Calculated properties

When a substitutional Pt impurity at the Pd site (PtPd) (site 4 of 4) in Y2ZrPd9 [No. 123] (site fraction 1/18) is calculated with r²SCAN, the a is 4.062 Å, the c-axis length is 12.19 Å, the average bond length at the dopant site (12 nearest neighbors) is 2.865 Å and the relative variation of the volume per atom is 0.088 %.